1. ferroelectric orthorhombic hafnia, N–N defect pair (NO–NO), charge +1, spin 1/2, on the O site with 3 Hf at a mean 2.10 Å and the O site with 3 Hf at a mean 2.10 Å, about C1 symmetry, nucleus: Hf with 5 O at 2.03 to 2.19 Å and 2 N at 2.05 to 2.19 Å, 2.05 Å from the atom with the most spin: PBEsol on HSE06 geometries (remark: the electron may be partly the host's own; the isotropic part lacks core polarization) isotropic ¹⁷⁷Hf hyperfine coupling a -12.3 MHz, axial ¹⁷⁷Hf hyperfine coupling b (A∥ = a + 2b) 1.69 MHz